Simulation summary

Task: estimate the HSE06+SOC result for hole transport in BeMgSe₂ (Cm).
Answer: highest power factor over relaxation time (with a coefficient of at least 100 microvolt per K, 300 K) 6.2 ×10¹⁰ W/(m K² s)

Q: What does HSE06+SOC give for n-type carriers in NbTe₄ (P4/mcc)?
A: The highest power factor over relaxation time (300 K) is 0.55 ×10¹⁰ W/(m K² s), the highest power factor over relaxation time (600 K) is 1.6 ×10¹⁰ W/(m K² s) and the highest power factor over relaxation time (900 K) is 2.7 ×10¹⁰ W/(m K² s).